Simulation summary

[HSE06] Mg2Hg2STe3 (space group Pm): theoretical band-gap energy = 0.97 eV
[PET-OMat-S (machine-learned potential)] ZrTi3Mo4Ge4 (space group Pm): v_t (polycrystal) = 3.456 km/s, Debye temperature Θ_D from the average sound velocity = 450.6 K
[PET-OMat-S (machine-learned potential)] Sc6TeS4 (space group C2/m): polycrystalline shear modulus in the Voigt-Reuss-Hill approximation = 41.15 GPa, Hill Young's modulus E_H = 105.2 GPa, max. Γ phonon freq. (computed cell) = 329.6 cm⁻¹, Hill-averaged Poisson ratio = 0.279, aggregate compressional wave velocity V_P = 5.833 km/s, v_t (polycrystal) = 3.231 km/s
[PBEsol] Sr2LaNbN4 (strontium lanthanum niobium nitride) (space group Pmn21), neutral vacant Nb site, 32-atom cell, μ_i = μ_i(pure element): formation energy = 12.89 eV
[HSE06] MnNi4Ge (manganese nickel germanide) (space group C2/m), (100)-oriented surface, 3.7 Å thick film: theoretical band-gap energy = 0.00 eV
[HSE06] K2NiF4-type Ca2SiO4, substitutional Pd on the Ca site, 1 out of 10 (remark: doubtful: it includes the strain energy of another functional's geometry): ΔE_sub = 7.11 eV
[LAK] ZrTi2Sn2Se10 (zirconium titanium tin selenide), 2D slab: E_vac − E_VBM = 6.03 eV
[MS-PBEl] CaRuO3 (space group P6322), Na substituting for Ca, 1 in 6: DOS within ~0.4 eV of E_F = 0.548 states/eV per atom
[PBEsol] RuAl2 (space group Fddd), Ag substituting for Al, 1 in 16: ΔE_sub = 2.50 eV
[optB88-vdW] Ca-Au-Zn compound Ca4AuZn (space group P4/mmm), (101)-oriented surface, 10.5 Å thick film (remark: doubtful: it includes the strain energy of another functional's geometry): surface formation energy = 0.87 J m⁻²
[DD-r²SCANH] Sr2ZnS3 (space group Pnma), P substituting for S (site 2 of 3), 1 in 24 (remark: doubtful): theoretical largest eigenvalue gap in the neighborhood of the Fermi level = 1.955 eV
[PBEsol] Y-Ru-Ga compound Y5Ru4Ga (space group P4/mmm) (remark: without LO-TO splitting): ω_max(Γ) = 222 cm⁻¹
[rVV10] ZrTiSnS6 (zirconium titanium tin sulfide) (space group R3), 2D slab, 1 ML: enthalpy of formation = -1.06 eV per atom
[r2SCAN] Pb2SSe (space group P4/mmm), neutral Se on the S site, 32-atom cell, μ_i = μ_i(pure element): formation energy = -0.06 eV
[PBEsol] LiTaO3 (lithium tantalum oxide) (space group Cmcm), (010)-oriented surface, 3.8 Å thick film: average nearest-neighbor distance = 1.888 Å, film thickness t from the outermost nuclear positions = 2.303 Å, shortest interatomic distance = 1.819 Å
[r2SCAN] Ca-La-Au compound Ca3LaAu4 (space group Im-3m), neutral Ca self-interstitial, 32-atom cell, μ_i = μ_i(pure element): formation energy = 2.68 eV
[BEEF-vdW] Nd-Cu-Al compound NdCuAl3 (space group I4mm): DOS within ~0.2 eV of E_F = 1.120 states/eV per atom, near-E_F spin polarization = 68.34 %, largest single-site spin moment (m_max) = 3.090 μB
[r²SCAN+rVV10] TiSn2PtSe8 (space group P3m1): lattice parameter a = 3.736 Å, cell parameter along the c axis = 23.96 Å
[OFR2] Au10ZnAgSb2 (gold zinc silver antimonide) (space group I4/mmm): DOS within ~0.4 eV of E_F = 0.396 states/eV per atom
[PET-OMat-S (machine-learned potential)] Ti4GeN2 (space group Cmcm), substitutional Sn on the Ti site (14-fold site), 1 out of 24: ΔE_sub = 3.56 eV
[HSE06] IrO2 (iridium oxide) (space group P42/mnm), substitutional Zr on the Ir site, 1 out of 8: DOS within ~0.4 eV of E_F = 0.330 states/eV per atom
[r2SCAN] half-Heusler CaAuBi(110), 4.8 Å thick film: EA = 3.14 eV
[HSE06] SrV3O7 (strontium vanadium oxide) (space group Pmmn), substitutional Cl on the O site (2-fold site), 7.14% Cl-doped (remark: doubtful: two programs disagree under PBEsol): theoretical largest eigenvalue gap in the neighborhood of the Fermi level = 3.096 eV, total magnetization of the cell = 7 μB, largest single-site spin moment (m_max) = 1.587 μB
[rVV10] Bi3Sb3S2Te7 (space group P1), substitutional As on the Te site (site 1 of 7), 1 out of 14: lattice parameter a = 4.318 Å, unit-cell edge length b = 10.32 Å, cell parameter along the c axis = 11.56 Å, ⟨d⟩ from the doped site to its 6 NNs = 3.104 Å, per-atom volume change ΔV/V_0 = -1.570 %
[HSE06] Al8AsP3Sb4 (space group R-3m) (remark: doubtful: it includes the strain energy of another functional's geometry): enthalpy of formation = -0.15 eV per atom
[r2SCAN] CaMgAl4 (space group F-43m), Cd substituting for Al, 6.25% Cd: DOS within ~0.4 eV of E_F = 0.481 states/eV per atom
[PBEsol] Pd2Te3 (palladium telluride) (space group R-3c): lattice parameter a = 7.134 Å, cell parameter along the c axis = 16.09 Å
[LDA] CdHg3SeTe3 (space group Amm2), neutral Se vacancy, 32-atom cell, from the pure elements (remark: doubtful: it includes the strain energy of another functional's geometry): formation energy = 3.04 eV
[PBEsol] Cs2SnCl2At2 (space group I4/mmm): conduction-band effective mass = 0.25 m₀
[r2SCAN] Ba2MgAs2 (space group Ibam), C substituting for As, 1 in 12: total magnetization of the cell = 1 μB
[PBEsol] BaYPt2P2 (barium yttrium platinum phosphide) (space group P-3m1), (11-20)-oriented surface, 8.2 Å thick film: surface formation energy = 1.24 J m⁻²
[r2SCAN] KBa3Nb4O12 (space group P4/mmm), neutral Nb interstitial, 40-atom cell, from the pure elements: formation energy = 6.82 eV